{"compound": "gas-phase dissociation Se(OH)(OMe) → Se(OH) + OCH3", "method": "r²SCAN-D4//ωB97X-D3(BJ)", "remark": "not checked against measurements", "0 K bond dissociation energy [eV]": 2.26}
{"compound": "OH⁻ pathway for Si–N cleavage of the SiO_xN_y model cluster Si(OSiH₃)₂(OH)-NHSiH₃ in water", "system": "associative pathway, 3 additional explicit waters, etchant concentration 1 mol/L", "method": "ωB97M-V/SMD//B3LYP-D4", "remark": "this method missed its lab check", "reactant-complex free energy at 25 °C, referenced to the free reactants [kJ/mol]": -8.6, "Gibbs free energy difference ΔG at 25 °C of transition state 1 (Si-O formation accompanied by H transfer) with respect to the sum of the isolated reactants [kJ/mol]": 34.8, "G_rel of the 1st intermediate (adduct, T = 25 °C, referenced to separated reactants) [kJ/mol]": -3.6, "G(TS2) − G(separated reactants) for H transfer at 25 °C [kJ/mol]": 38.3, "ΔG of the second intermediate vs. separated reactants (adduct, 25 °C) [kJ/mol]": 28.8, "free energy of the product complex with respect to the isolated reactants at 25 °C [kJ/mol]": -44.6}
{"compound": "the fourth transition state in the aqueous cleavage of the Si-N bond of Si(OH)3-NH2 (a cluster model of silicon nitride) by OH⁻", "system": "1 further explicit water, etchant at 1 mol/L, associative path; at this point: Si-N breaks", "method": "B3LYP-D4/C-PCM", "Si–N distance to the leaving group [Å]": 2.430, "abs(ν_imag) [1/cm]": 168}
{"compound": "Ti solute at the Σ5 (310)[001] STGB in bcc Mo", "system": "substitutional at Mo site, 1.27 solute atoms/nm²", "method": "PBEsol + Landauer transport", "remark": "the same calculation in r2SCAN missed its lab check on pure metals' clean boundaries; the solute hardly binds there; the solute's site lies off the boundary plane; may not be converged", "RA_doped − RA_clean [fΩ m²]": 0.045, "area-specific resistance [fΩ m²]": 0.683, "⟨R⟩, average electron reflection probability [%]": 46.4, "Landauer conductance per unit cross-sectional area [×10¹⁵ S/m²]": 0.6790}
{"compound": "amorphous InGaZnO₄ quenched at 3 K/ps", "system": "Ga atom (bonded to 4 O at 1.81 to 1.88 Å), defect-free quenched configuration #1", "method": "LAK on r²SCAN geometries", "remark": "such values missed their lab check; a learned potential made the glass", "⁷¹Ga QCC (C_Q) [MHz]": -12.6}
{"compound": "gas-phase reaction Al(iPr-amd)Cl2 → Al(iPr-amd)Cl + Cl", "system": "iPr-amd: N,N'-diisopropylacetamidinate", "method": "ωB97M-V//PBE0-D3(BJ)", "remark": "not checked against measurements", "enthalpy of reaction at 298 K [kJ/mol]": 535.4}
{"compound": "amorphous In-Ga oxide (In:Ga = 2:1)", "system": "O atom (bonded to 3 In and 1 Ga; 3.88 Å from the defect) at interstitial H (charge +1; as a hydroxyl; nearest metals In at 2.4 Å, In at 2.6 Å, In at 2.7 Å, In at 2.7 Å and Ga at 2.9 Å)", "method": "LAK on r²SCAN geometries", "remark": "such values missed their lab check; a learned potential made the glass; the sign means little, as η is near 1", "¹⁷O C_Q [MHz]": -1.33}
{"compound": "a-Ga-Zn-O (cation ratio Ga:Zn = 1:1)", "system": "Zn atom (bonded to 4 O; 2.74 Å from the defect) at an O vacancy (charge 0; the missing O was bonded to 1 Ga and 3 Zn; nearest metals Ga at 1.6 Å, Zn at 1.8 Å, Zn at 2.5 Å, Zn at 2.7 Å and Ga at 3.6 Å)", "method": "LAK on r²SCAN geometries", "remark": "such values missed their lab check; a learned potential made the glass", "electric quadrupole interaction constant C_Q(⁶⁷Zn) [MHz]": 25.8}
{"compound": "diamond cubic silicon", "system": "interstitial niobium atom, charge +2, spin 3/2, about Td symmetry, nucleus: Nb with 10 Si at 2.49 to 2.79 Å, part of the defect and with the most spin", "method": "DD-PBE0 on HSE06 geometries", "remark": "transition-metal guests' couplings missed their lab check; sensitive to the k-mesh; the orbital term is left out, and may be large", "A_dip(⁹³Nb) in the convention A∥ = A_iso + 2A_dip [MHz]": 0.00}
{"compound": "shorted ferroelectric capacitor with P4mm PbTiO₃(001) meeting the terminal Ni plane of NiAl(001) at both interfaces", "system": "single-domain PbO-terminated slab, 17 cation layers thick, CsCl-type NiAl constrained to the slab's in-plane lattice, abrupt contacts, polarization directed away from the contact where layer numbering starts", "method": "r²SCAN+rVV10", "remark": "not checked against measurements", "out-of-plane polar displacement of cations relative to anions in cation layer 13 [Å]": 0.41, "out-of-plane polar displacement of cations relative to anions in cation layer 14 [Å]": 0.31, "out-of-plane polar displacement of cations relative to anions in cation layer 15 [Å]": 0.42, "out-of-plane polar displacement of cations relative to anions in cation layer 16 [Å]": 0.32, "out-of-plane polar displacement of cations relative to anions in cation layer 17 [Å]": 0.38}
{"compound": "the bcc Mo(110) / CsCl-type RuAl(110) junction", "system": "listed from the bottom up, matched at 4:2 surface cells, strained by up to 2.8%, close-packed rows parallel", "method": "RPBE", "remark": "the same calculation in r2SCAN missed its lab check; an idealized interface", "work of adhesion between lower molybdenum and upper RuAl [J/m2]": 4.74}
{"compound": "heterogeneous reaction Rh(CH₂CHCH₂)₃(gas) + 9 O₂(gas) → Rh(solid) + 9 CO₂(gas) + 15/2 H₂(gas)", "method": "r²SCAN+rVV10//rev-vdW-DF2", "remark": "this method missed its lab check, putting depositions too far uphill", "reaction energy (electronic) [eV]": -35.28, "ΔrG at 200 °C, pi = 1 bar for every gas [eV]": -39.76, "ΔrG at 300 °C, pi = 1 bar for every gas [eV]": -40.47, "ΔrG at 400 °C, pi = 1 bar for every gas [eV]": -41.21}
{"compound": "F on O's site in amorphous In-Ga-Zn oxide (In:Ga:Zn = 2:3:1)", "system": "Fermi level at the conduction band minimum, against ½F2 and ½O2", "method": "HISS", "remark": "a learned potential made the glass; not checked against measurements; some of its traps are shallow in r2SCAN, and may ionise in a larger cell", "σ(E_f) over sites, q = -1 [eV]": 0.73}
{"compound": "freestanding (101)-oriented tetragonal HfO₂ (P42/nmc) thin film with a thickness of 5 cation layers", "system": "reference cell for hkl: 3.6 × 3.6 × 5.2 Å, O → NH substitutions per face: 2 per 45 Å²", "method": "r²SCAN+rVV10", "remark": "not checked against measurements; it may have no barrier to the lower form; only metastable", "average net cation charge from Bader analysis in cation layer 1 from the surface, mean of both surfaces [e]": 2.62, "average net cation charge from Bader analysis in cation layer 2 from the surface, mean of both surfaces [e]": 2.68, "average net cation charge from Bader analysis in cation layer 3 from the surface, mean of both surfaces [e]": 2.68}
{"compound": "OsCl₃ + O channel of gas-phase OsOCl₃ dissociation", "method": "B2GP-PLYP-D3(BJ)//ωB97X-D3(BJ)", "remark": "not checked against measurements", "0 K bond dissociation energy [eV]": 5.43}
{"compound": "nickel monoaluminide", "space_group": "Pm-3m, #221", "system": "B bound to the Al vacancy, B neighbouring 8 Ni and 6 Al, vacancy creation included, B from B₂H₆ precursor giving off H₂, Al removed to its elemental phase", "method": "r2SCAN", "remark": "not checked against measurements", "E_sol (no ZPE) [eV]": 2.47, "heat of solution with zero-point correction [eV]": 2.07}
{"compound": "amorphous-phase In₂O₃", "system": "O atom (bonded to 3 In; 2.57 Å from the defect) at an O vacancy (charge +2; the missing O was bonded to 4 In; nearest metals In at 2.1 Å, In at 2.2 Å, In at 2.3 Å, In at 2.7 Å and In at 3.5 Å)", "method": "r2SCAN", "remark": "such values missed their lab check; a learned potential made the glass; the structure isn't a minimum in HSE06; includes a lasting rearrangement of the glass", "¹⁷O C_Q [MHz]": 6.12, "quadrupolar asymmetry parameter ηQ": 0.24}
{"compound": "product complex of the gas-phase reaction CoCp(CO)2 + C6H5OH → Co(OC6H5)(CO)2 + CpH", "system": "singlet; second reactant: a molecular model of a phenolic hydroxyl; surface modeled: an oxidised carbon mask, or a resist", "method": "ωB97X-D3(BJ)", "entropy relative to the separated reactants at 298 K and 1 bar [J/(mol K)]": -183.9, "net Hirshfeld charge on the first reactant moiety [e]": 0.35}
{"compound": "gaseous La(vinyl)Cl2", "system": "name: dichloro(vinyl)lanthanum", "method": "binary-encounter-Bethe (BEB) theory on Hartree-Fock orbitals with an ωB97M-V threshold", "remark": "not checked against measurements; Hartree-Fock's electronic state may differ from DFT's", "total electron-impact ionization cross section Q_ion(70 eV) [Å²]": 16.2, "total electron-impact ionization cross section Q_ion(100 eV) [Å²]": 15.5, "total electron-impact ionization cross section Q_ion(200 eV) [Å²]": 12.0, "total electron-impact ionization cross section Q_ion(500 eV) [Å²]": 6.88, "total electron-impact ionization cross section Q_ion(1000 eV) [Å²]": 4.13}
{"compound": "OH-terminated amorphous SiO₂ (4.1 OH nm⁻²)", "system": "band of the wag of CH2 bonded to C and N (mixed with the umbrella of CH3 bonded to C; 2 modes per cell) at the reacting site before the step O-H* + O-Hf(NEtMe)3* → (O)2Hf(NEtMe)2* + HNEtMe (earlier: Hf(NEtMe)4 binds at O-H and loses NEtMe as HNEtMe), 1.5 nm² per periodic cell", "method": "r²SCAN+rVV10", "remark": "such values missed their lab check in r2SCAN+rVV10; one small patch, and a learned potential made the glass", "intensity-weighted mean harmonic frequency [1/cm]": 1372}
{"compound": "PH3 adsorbed on bare CoSi2(111), ending in a Si-Co-Si trilayer", "system": "coverage 0.91 per nm², intact", "method": "vdW-DF2", "minimum P-Co distance between adsorbate P and surface Co [Å]": 2.23}
{"compound": "gas-phase dissociative ionization e⁻ + GeH3(OSiMe3) → GeH3⁺ + OSiMe3 + 2 e⁻", "method": "B2GP-PLYP-D3(BJ)//ωB97X-D3(BJ)", "remark": "not checked against measurements", "reaction threshold energy from thermochemistry at 0 K [eV]": 12.45}
{"compound": "β-Si₃N₄(0001) with surface densities of 6.0 NH₂/nm² and 6.0 NH/nm²", "system": "etch step (*N)2(*NH)Si(NH2) + HF(g) → (*N)2(*NH)SiF + NH3(g) (HF replacing NH2, with a neighbouring group of the surface as the proton's relay), 1.50 nm² slab cell", "method": "HSE06-D3(BJ)//r²SCAN+rVV10", "remark": "r2SCAN+rVV10 missed its lab check on barriers; a higher saddle may lie on the way; the saddle covers only a later part of the step", "reaction barrier with respect to the adsorbed reactant [eV]": 1.67, "TS energy relative to separated reactants [eV]": 0.95}
{"compound": "gas-phase dissociative electron attachment e⁻ + ZnEt2(py) → ZnEt(py) + C2H5⁻", "system": "py: pyridine", "method": "B2GP-PLYP-D3(BJ)//ωB97X-D3(BJ)", "remark": "not checked against measurements", "reaction threshold energy from thermochemistry at 0 K [eV]": 3.11}
{"compound": "Si(CH₃)₃(N(C(CH₃)(NCH₃))(CH₃))* on Ru(0001)", "method": "detailed balance with unit sticking on rev-vdW-DF2", "remark": "this method missed its lab check on binding energies", "log10 of the desorption rate constant in s⁻¹ at 200 °C": -0.3, "log10 of the desorption rate constant in s⁻¹ at 300 °C": 3.6, "log10 of the desorption rate constant in s⁻¹ at 400 °C": 6.2}
{"compound": "Si-O bond breaking by acid hydrolysis (H₃O⁺, aqueous) in the Si(CH₃)(OH)₂-OSiH₃ cluster model of a low-dielectric-constant organosilicate", "system": "associative pathway, 3 additional explicit waters, etchant concentration 1 mol/L", "method": "ωB97M-V/SMD//B3LYP-D4", "remark": "this method missed its lab check; probably too high, as the hydronium must stay beside the bond", "electronic energy of the reactant complex relative to the isolated reactants [kJ/mol]": -38.6, "electronic energy of TS1 (Si–O bond formation and 2 H transfers) relative to the separated reactants [kJ/mol]": 22.4, "ΔE_elec of the intermediate (adduct) vs. separated reactants [kJ/mol]": 21.0, "electronic energy of TS2 (Si-O bond cleavage and H transfer) relative to the separated reactants [kJ/mol]": 27.7, "product complex (PC) electronic energy relative to infinitely separated reactants [kJ/mol]": -20.6}
{"compound": "aqueous conversion of [RuO2(H2O)4]²⁺ (octahedral, triplet) to [RuO(OH)2(H2O)3]²⁺ (octahedral, singlet)", "system": "any H2O consumed or released counted as liquid water", "method": "PBE0-D3(BJ)/SMD//B3LYP-D4 with no outer waters", "remark": "not checked against measurements", "standard-state Gibbs free energy change (25 °C) [kJ/mol]": 21.9}
{"compound": "P21/c-phase ZrO₂ with 6.25% of cation sites La, 3.12% of cation sites Si and 1.56% of O sites vacant to compensate charge", "system": "no applied stress, one SQS realization with cell contents Zr₂₉La₂SiO₆₃", "method": "HSE06", "remark": "not checked against measurements", "ε∞ (mean)": 4.39}
{"compound": "amorphous oxide with a metal composition of In:Ga:Zn = 2:1:3", "system": "O atom (of a hydroxyl; neighbours Zn at 2.07 Å (which has 5 O), In at 2.23 Å (6 O), In at 2.30 Å (6 O); H at 0.986 Å; 0.99 Å from the defect) at interstitial H (charge +1; as a hydroxyl; nearest metals In at 2.3 Å, Zn at 2.5 Å, In at 2.6 Å, Zn at 3.0 Å and In at 3.1 Å)", "method": "r2SCAN", "remark": "such values missed their lab check; a learned potential made the glass", "¹⁷O C_Q [MHz]": -4.67, "quadrupolar asymmetry parameter ηQ": 0.39}
{"compound": "extra Mo atom in organosilicate glass (SiCOH) with one methyl group to three Si", "system": "charge state 0, averaged over the lowest-energy site in each cell", "method": "HSE06 on r²SCAN geometries", "remark": "not checked against measurements; the glass is a bond-switching model", "solution energy (atomic Mo reference) [eV]": -0.49}
{"compound": "the gas-phase ion-pair formation e⁻ + SiF2(OH)2 → SiF2(OH)⁺ + OH⁻ + e⁻", "method": "B2GP-PLYP-D3(BJ)//ωB97X-D3(BJ)", "remark": "not checked against measurements", "reaction threshold energy from thermochemistry at 0 K [eV]": 12.33}
{"compound": "solid Ga(C3H9As)Cl3 (C3H9As has SMILES C[As](C)C)", "system": "molecular solid, P21/m, 2 f.u. per primitive cell", "method": "rev-vdW-DF2", "volumetric mass density [g/cm3]": 2.105, "length of the unique-axis lattice vector [Å]": 10.109, "lowest Γ-point optical phonon wavenumber [1/cm]": 36}